Simulation summary

Q: What does r2SCAN meta-GGA give for Sr2TaNbN2O4 in P4cc (at 2.5 GPa)?
A: The electron effective mass is 0.57 m_e.

Task: estimate the N12 result for Bi2O2S in Pnnm (remark: doubtful).
Answer: hole mass (harmonic mean over directions) 1.190 m_e

Task: estimate the MACE-MPA-0 (machine-learned potential) result for Ni9PdSn2 in P4/mmm.
Answer: bulk modulus 173 GPa

Task: estimate the MGGAC result for AgH2OCl in Pmma (+2% biaxial strain in the (001) plane).
Answer: median energy of the optical transitions 9.792 eV

Task: estimate the AM05 result for Sc3Se2S2 in C2/m (+2% uniaxial deformation along [010]).
Answer: density of states within about 0.2 eV of the Fermi level 0.454 states/eV per atom

Q: What does r2SCAN meta-GGA give for YSc2Pd3 in P4/mmm?
A: The density of states within about 0.2 eV of the Fermi level is 0.608 states/eV per atom.

Task: estimate the DFT-LDA result for LaNaSeSO8 in P3m1 (remark: doubtful: it includes the strain energy of another functional's geometry).
Answer: formation energy -2.10 eV/atom

Task: estimate the HSE06 hybrid DFT result for Rb2Hg3Pb2S8 in P-1.
Answer: volume 31.4 Å³/atom

Q: What does DFT (PBEsol) give for Zr3O in R-3c (+3% biaxial strain in the (11-20) plane, other dimensions held)?
A: The density of states within about 0.2 eV of the Fermi level is 0.476 states/eV per atom, the energy relative to the unstrained cell is 28.98 meV/atom and the mean in-plane stress, positive in tension is 8.267 GPa.

Task: estimate the DFT (PBEsol) result for W3As4 in I4/mmm (remark: without LO-TO splitting).
Answer: highest zone-center phonon 239 cm-1

Task: estimate the HSE06 hybrid DFT result for Cs2KHSe2O8 in C2/m.
Answer: electron effective mass 0.51 m_e

Q: What does PET-OMat-S (machine-learned potential) give for ordered Mn8Sn0.5Ge0.5 in C2/m (+3.6% uniaxial deformation along [010])?
A: The volume is 11.7 Å³/atom.

Q: What does PET-OMat-S (machine-learned potential) give for WAu7 in Fm-3m?
A: The longitudinal speed of sound in a polycrystal is 3.085 km/s, the transverse speed of sound in a polycrystal is 0.969 km/s and the elastic Debye temperature is 126.0 K.

Task: estimate the SevenNet-l3i5+D3(BJ) (machine-learned potential) result for Ga4TeSe2S in P3m1 (remark: without LO-TO splitting).
Answer: highest zone-center phonon 285 cm-1

Task: estimate the r2SCAN meta-GGA result for CoVRhSe4 in Cm.
Answer: density 6.904 g/cm³, mean distance to the nearest neighbour 2.450 Å, lattice constant a 12.97 Å, lattice constant b 3.652 Å, lattice constant c 6.072 Å and β of the conventional cell 117.9 °

Q: What does SOGGA11 give for CrVMoN3 in P3m1 (in the unit cell of CrVZrN3) (remark: doubtful)?
A: The density of states within about 0.2 eV of the Fermi level is 0.691 states/eV per atom, the spin polarisation near the Fermi level is -25.70 % and the largest spin moment on one atom is 2.297 μB.

Task: estimate the DFT (PBEsol) result for HfTaSi in P-62m (in the unit cell of HfMoSi).
Answer: density of states within about 0.2 eV of the Fermi level 0.865 states/eV per atom

Task: estimate the PBEsol+DMFT result for NbB2 in R-3m.
Answer: largest lasting moment of a d shell in the paramagnet 0.082 μB, largest instantaneous moment of a d shell 1.678 μB and mass enhancement of the quasiparticles 1.065

Task: estimate the PBEsol+DMFT result for VFeIrNi in Pmmm.
Answer: largest lasting moment of a d shell in the paramagnet 0.978 μB, largest instantaneous moment of a d shell 2.018 μB and mass enhancement of the quasiparticles 1.952

Task: estimate the DFT (PBEsol) result for MgCo6GaC2 in Fm-3m (non-spin-polarized).
Answer: lattice constant a 7.409 Å, density 7.703 g/cm³ and mean distance to the nearest neighbour 2.006 Å

Task: estimate the v2-sregTM result for CuZnInO3 in P3m1.
Answer: density of states within about 0.2 eV of the Fermi level 0.842 states/eV per atom

Q: What does DFT-LDA give for Li6PO5I in F-43m (+1% equibiaxial strain in (001)) (remark: doubtful)?
A: The hole mass (harmonic mean over directions) is 2.973 m_e.

Task: estimate the PBEsol+D3(BJ) result for Mg2Al2Se5 in P-3m1 (at 1 GPa).
Answer: electron effective mass 0.18 m_e

Task: estimate the vdW-DF-cx result for Ti4SnSiC2 in P-6m2 (-0.5% uniaxial deformation along [11-20]).
Answer: density of states within about 0.2 eV of the Fermi level 0.407 states/eV per atom